inverse spinel Zn₂SnO₄ (P4₁22), Mo at an interstitial site by r2SCAN with HSE06 band edges (remark: a lower state may be missing; the guest may have taken a host atom's site; less sure for a partly filled d or f shell; an unsure finite-size correction; the host's gap may be too narrow) => (4+/3+) CTL above the VBM 1.82 eV, (4+/3+) CTL below the CBM 1.45 eV
h-BN, As at an interstitial site by r2SCAN+rVV10 with HSE06 band edges (remark: a lower state may be missing; an unsure finite-size correction; the host's gap may be too narrow) => (1−/3−) CTL above the VBM 4.72 eV, (1−/3−) CTL below the CBM 0.80 eV
cubic Y2O3 (Ia-3), Ge on Y's site, on the Y site with 6 O neighbours at a mean 2.28 Å, net spin 1 μB at charge -2 and 0 μB at charge -3 by DD-r2SCAN => (2−/3−) CTL above the VBM 6.12 eV, (2−/3−) CTL below the CBM 0.70 eV
CdTe, Sb on the Cd site, total magnetization (μB): 1 for q = +2, 0 for q = +1 by HSE => (2+/1+) CTL above the VBM 0.07 eV, (2+/1+) CTL below the CBM 1.44 eV